{"formula": "a-SiO2 with CH3 bonded to surface Si at 4.1 groups/nm²", "case": "F atom (in C4F5; bonded to C; F-C 1.36 Å; one of 4 alike) of reacted hexafluorobutadiene (split into C5H3F5 (with CH3 from the slab, with no bond to the surface) and F (on Si)), adsorbate coverage of 0.69 per nm²", "xc": "HSE06 ΔSCF on r2SCAN+rVV10 geometries", "remark": "not checked against measurements; one small patch, and a learned potential made the glass; other products may be lower", "F 1s core-electron binding-energy shift relative to molecular C4F6 in the gas phase, F bound to C at 1.31 Å [eV]": -2.64}
{"formula": "bare Ge(100) in the p(2×2) buckled-dimer reconstruction", "case": "F atom (in F4W; bonded to W; F-W 1.84 Å; one of 2 alike) of the adsorbed product of the step WF5* → WF4* + F* (earlier: WF6 dissociates at its bond to F), adsorbate coverage of 0.78 per nm²", "xc": "r2SCAN ΔSCF on r2SCAN+rVV10 geometries", "remark": "not checked against measurements; the product may have lower forms; less sure, as electrons probably drifted into a level that the hole pulls down", "F 1s core-electron binding energy shift (ΔCEBE) relative to F bound to W in an isolated WF6 molecule [eV]": -3.88, "core-hole screening part of the F 1s CLS relative to F bonded to W in an isolated WF6 molecule [eV]": -2.42}
{"formula": "bare monoclinic HfO2(-111)", "case": "F atom (in F3S; bonded to S, and to Hf of the surface; F-S 1.86 Å, F-surface Hf 2.26 Å) of reacted SF4 (split into F3S (on Hf and O) and F (on Hf)), coverage 0.76 per nm²", "xc": "HSE06 ΔSCF on r2SCAN+rVV10 geometries", "remark": "not checked against measurements; other products may be lower", "F 1s chemical shift referenced to gas-phase SF4, mean of 4 F bonded to S [eV]": -3.32}
{"formula": "clean TiN(100)", "case": "F atom (bonded to Ti of the surface) of reacted CF (split into C (on N and Ti) and F (on Ti)), adsorbate coverage of 0.86 per nm²", "xc": "PBEsol ΔSCF on r2SCAN+rVV10 geometries", "remark": "not checked against measurements; other products may be lower", "F 1s binding energy shift relative to F bonded to H in gas-phase HF (work function of the adsorbate-free surface added) [eV]": -7.49}
{"formula": "Cl-terminated Si(111) (one Cl per top-layer Si atom)", "case": "F atom (bonded to Si of the surface; F-surface Si 1.64 Å) of reacted F2 (split into 2 × F (on Si)), adsorbate coverage of 0.87 per nm²", "xc": "PBEsol ΔSCF on r2SCAN+rVV10 geometries", "remark": "not checked against measurements; other products may be lower", "F 1s core-electron binding energy shift (ΔCEBE) relative to F bound to F in an isolated F2 molecule [eV]": -5.42}
{"formula": "clean wurtzite ZnO(10-10)", "case": "F atom (in F4W; bonded to W, and to Zn of the surface) of the adsorbed product of the step WF5* → WF4* + F* (earlier: WF6 dissociates at its bond to F), adsorbate coverage of 0.75 per nm²", "xc": "r2SCAN ΔSCF on r2SCAN+rVV10 geometries", "remark": "not checked against measurements; the product may have lower forms; less sure, as electrons probably drifted into a level that the hole pulls down", "F 1s core-electron binding energy shift (ΔCEBE) relative to F bound to W in an isolated WF6 molecule [eV]": -3.16, "core-hole screening part of the F 1s CLS relative to F bonded to W in an isolated WF6 molecule [eV]": -1.24}
{"formula": "a-Al2O3 with OH coverage of 7.2 nm⁻²", "case": "F atom (in HF, which has no bond to the surface; bonded to H; donating an H bond to O) of reacted SF4 (split into F2OS (with O from the slab, with no bond to the surface), HF (with H from the slab, with no bond to the surface) and F (on Al)), adsorbate coverage of 0.90 per nm²", "xc": "HSE06 ΔSCF on r2SCAN+rVV10 geometries", "remark": "not checked against measurements; one small patch, and a learned potential made the glass; the surface is metastable, as it has a lower form; other products may be lower", "F 1s chemical shift referenced to gas-phase SF4, mean of 4 F bonded to S [eV]": -3.26}
{"formula": "clean W(110) surface", "case": "F atom (bonded to 3 W of the surface; one of 2 alike) of reacted ClF3 (split into Cl (on W) and 3 × F (on W)), adsorbate coverage of 0.88 per nm²", "xc": "RPBE ΔSCF on r2SCAN+rVV10 geometries", "remark": "not checked against measurements; other products may be lower", "ΔEB(F 1s) + Φ(adsorbate-free surface), relative to the average over 3 F bonded to Cl in gaseous ClF3 [eV]": -3.55}
{"formula": "hydroxylated monoclinic ZrO2(-111), with 4.5 bridging OH per nm²", "case": "F atom (bonded to B) of intact adsorbed BF3, coverage 0.75 per nm²", "xc": "HSE06 ΔSCF on r2SCAN+rVV10 geometries", "remark": "not checked against measurements; a bond of the surface opens", "F 1s core-electron binding energy shift (ΔCEBE) relative to F bound to B in an isolated BF3 molecule [eV]": -3.52}
{"formula": "clean Ir(111) surface", "case": "F atom (bonded to Ir of the surface; one of 3 alike) of reacted ClF3 (split into Cl (on Ir) and 3 × F (on Ir)), adsorbate coverage of 0.98 per nm²", "xc": "PBEsol ΔSCF on r2SCAN+rVV10 geometries", "remark": "not checked against measurements; other products may be lower", "ΔEB(F 1s) + Φ(adsorbate-free surface), relative to the average over 3 F bonded to Cl in gaseous ClF3 [eV]": -5.54}
{"formula": "bare, unpassivated amorphous InGaZnO4", "case": "F atom (in a molecule with no bond to the surface; bonded to C; one of 8 alike) of intact adsorbed octafluorocyclobutane, adsorbate coverage of 0.86 per nm²", "xc": "r2SCAN ΔSCF on r2SCAN+rVV10 geometries", "remark": "not checked against measurements; one small patch, and a learned potential made the glass", "F 1s core-electron binding energy shift (ΔCEBE) relative to F bound to C in an isolated C4F8 molecule [eV]": -0.75, "initial-state contribution to the fluorine 1s chemical shift from fluorine bonded to carbon in C4F8 vapour [eV]": 0.31, "core-hole screening part of the F 1s CLS relative to F bonded to C in an isolated C4F8 molecule [eV]": -1.06}
{"formula": "cubic Sc2O3", "sg": "Ia-3", "case": "F on O's site next to a vacancy of O, charge +1, atom: F with 4 Sc at 2.18 to 2.30 Å and 5 O at 2.69 to 2.75 Å, part of the defect", "xc": "r2SCAN ΔSCF", "remark": "such values missed their lab check, which had only other elements", "F 1s core-level binding energy shift relative to substitutional F on the O site in charge state +1 [eV]": -0.10, "initial-state contribution to the F 1s core-level shift relative to substitutional F on the O site in charge state +1 [eV]": -0.04, "final-state relaxation contribution to the F 1s BE shift (reference: F on the O sublattice at charge +1) [eV]": -0.06}